DFT results

According to HSE06 hybrid DFT, orthorhombic In₄Nb₂VPO₁₆ (Imm2) has an E_mix (ref. In₂NbVO₈ and In₂NbPO₈, both Amm2) of 3.762 meV/atom.